PBE0-D3(BJ) predicts that the gas-phase reaction Rh(iPr-amd)(CO)2 → Rh(iPr-amd)(CO) + CO (iPr-amd: N,N'-diisopropylacetamidinato) has a R(Rh-C_LG) in the reactant, LG = leaving group of 1.845 Å, a Σ(Wiberg-Mayer bond orders) to the leaving ligand of 1.01, a relaxed bond stiffness (inverse compliance) of the bond being cleaved of 331 N/m, a QTAIM charge of the leaving ligand in the reactant of -0.13 e and a non-ZPE-corrected dissociation energy to fragments in their unrelaxed geometries of 245 kJ mol⁻¹.
PBE0-D3(BJ) predicts that the gas-phase reaction RhCp(C2H4)(CO) → RhCp(CO) + C2H4 has a R(Rh-C_LG) in the reactant, LG = leaving group of 2.116 Å, a Σ(Wiberg-Mayer bond orders) to the leaving ligand of 1.07, a QTAIM charge of the leaving ligand in the reactant of -0.11 e and a non-ZPE-corrected dissociation energy to fragments in their unrelaxed geometries of 268 kJ mol⁻¹.
PBE0-D3(BJ) gives the gas-phase reaction RhCp(CO)(py) → RhCp(py) + CO (py: pyridine) a R(Rh-C_LG) in the reactant, LG = leaving group of 1.812 Å, a Σ(Wiberg-Mayer bond orders) to the leaving ligand of 1.21, a relaxed bond stiffness (inverse compliance) of the bond being cleaved of 365 N/m, a QTAIM charge of the leaving ligand in the reactant of -0.25 e and a non-ZPE-corrected dissociation energy to fragments in their unrelaxed geometries of 272 kJ mol⁻¹.